At the GGA-PBEsol level, the potassium strontium tin telluride K2SrSnTe4 (space group I-42m) (+0.75% strain applied along the [100] axis) shows a strain energy per atom of 0.176 meV per atom and a uniaxial normal stress (compression negative) of 0.213 GPa.
According to GGA-PBEsol, the cesium potassium sodium telluride CsKNa2Te2 (space group P4mm) (+1.2% (110) biaxial strain) has a strain energy per atom of 1.051 meV per atom and a ⟨σ_∥⟩ (tension positive) of 0.371 GPa.